{"formula": "GaIrNiBa", "sg": "R3m, #160", "xc": "r²SCAN", "number of electrons in occupied 5p states per Ba atom": 6.0, "Ba 5p-band center vs. E_F (occupied states) [eV]": -13.93, "number of electrons in occupied 3d states per Ni atom": 8.9, "Ni 3d-band center vs. E_F (occupied states) [eV]": -1.86, "number of electrons in occupied 5d states per Ir atom": 8.2, "Ir 5d-band center vs. E_F (occupied states) [eV]": -2.73}